DFT results

| Compound | System | Functional | Remark | Result |
|---|---|---|---|---|
| β-Si$_3$N$_4$(0001) surface with 6.0 NH$_2$ and 6.0 NH groups per nm² | surface N atom (bonded to 2 H and Si, and to Hf of the adsorbate; 0.1 Å above the adsorbate-free surface's top heavy atom) beside the adsorbed product of the step N-Hf(NH2)(NEtMe)2* + NH3 → N-Hf(NH2)2(NEtMe)* + HNEtMe (earlier: Hf(NEtMe)4 binds at N-H and loses NEtMe as HNEtMe, then NH3 replaces the grafted group's NEtMe with NH2, releasing HNEtMe), coverage 0.67 per nm² | r²SCAN ΔSCF on r²SCAN+rVV10 geometries | its lab check passed, but had no case like this; the product may have lower forms | N 1s binding energy (referenced to the vacuum level of the adsorbate-free surface, calibrated to one measured line) 402.66 eV; N 1s chemical shift referenced to the substrate's own N 1s line 2.24 eV; N 1s XPS shift due to initial-state effects, measured from the substrate's own peak 1.48 eV; core-hole screening contribution to the N 1s BE shift relative to the substrate signal 0.76 eV |
| α-cristobalite SiO$_2$(101) surface with 4.9 single silanol groups per nm² | N atom (in a molecule with no bond to the surface; bonded to H and 2 C; accepting an H bond from O) of intact adsorbed HNMe2, coverage 0.61 per nm² | PBEsol ΔSCF on r²SCAN+rVV10 geometries | its lab check passed, but had no case like this | N 1s binding energy (referenced to the vacuum level of the adsorbate-free surface, calibrated to one measured line) 405.29 eV |
| Si-terminated bare CoSi$_2$(111) surface (outermost trilayer Si-Co-Si) | N atom (in C6H18N3Sn; bonded to 2 C and Sn) of reacted Sn(NMe2)4 (split into C6H18N3Sn (on Co and Si) and C2H6N (on Si)), coverage 0.91 per nm² | PBEsol ΔSCF on r²SCAN+rVV10 geometries | its lab check passed, but had no case like this; other products may be lower; the hole is probably overscreened in this small cell | BE(N 1s) relative to the Fermi edge with single-line experimental calibration 398.38 eV |
| AlN(10$\bar{1}$0) surface with every topmost Al capped by one NH$_2$ and every topmost N by one H | N atom (in C6H18HfN3; bonded to 2 C and Hf; one of 3 alike) of the adsorbed product of the step N-H* + Hf(NMe2)4 → N-Hf(NMe2)3* + HNMe2, coverage 1.08 per nm² | r²SCAN ΔSCF on r²SCAN+rVV10 geometries | its lab check passed, but had no case like this; the product may have lower forms | N 1s binding energy (referenced to the vacuum level of the adsorbate-free surface, calibrated to one measured line) 401.40 eV; N 1s chemical shift referenced to the substrate's own N 1s line 0.53 eV; N 1s XPS shift due to initial-state effects, measured from the substrate's own peak 0.03 eV; core-hole screening contribution to the N 1s BE shift relative to the substrate signal 0.50 eV |
| 0.25 ML O(hcp)/Ru(0001)-(2×2) | N atom (bonded to 2 C and Al; one of 3 alike) of intact adsorbed Al(NMe2)3, coverage 0.99 per nm² | r²SCAN ΔSCF on r²SCAN+rVV10 geometries | its lab check passed, but had no case like this | BE(N 1s) relative to the Fermi edge with single-line experimental calibration 397.62 eV |
| clean, distorted cubic TaN(100) surface | surface N atom (bonded to Ta, and to 2 Si of the adsorbate; 1.3 Å above the adsorbate-free surface's top heavy atom) beside reacted trisilylamine (split into SiH2 (on N and Ta), 3 × H (on Ta) and H4NSi2 (on N and Ta)), coverage 0.65 per nm² | r²SCAN ΔSCF on r²SCAN+rVV10 geometries | its lab check passed, but had no case like this; the thin slab distorts; the surface is metastable, as it has a lower form; the slab is probably too thin, so it may be 0.4 eV off; other products may be lower | BE(N 1s) relative to the Fermi edge with single-line experimental calibration 396.67 eV; N 1s chemical shift referenced to the substrate's own N 1s line -1.75 eV; N 1s XPS shift due to initial-state effects, measured from the substrate's own peak -2.33 eV; core-hole screening contribution to the N 1s BE shift relative to the substrate signal 0.58 eV |
| nitrided SiO2 on Si(001) | N atom (bonded to 1 H at 1.01 Å and 2 Si at 1.70 to 1.71 Å; 1.9 Å into the amorphous SiO2 from the interface) in a stack | HSE06 ΔSCF | atoms' shifts narrowly missed their lab check; one small model of the interface | E$_B$(N 1s) relative to the Si VBM, calibrated with one experimental line 397.77 eV |
| bare, unpassivated (100) TiN | surface N atom (bonded to 5 Ti, and to Zr of the adsorbate; 0.1 Å above the adsorbate-free surface's top heavy atom) beside intact adsorbed Zr(NMe2)4, coverage 0.86 per nm² | PBEsol ΔSCF on r²SCAN+rVV10 geometries | its lab check passed, but had no case like this | BE(N 1s) relative to the Fermi edge with single-line experimental calibration 397.38 eV; N 1s chemical shift referenced to the substrate's own N 1s line -0.05 eV |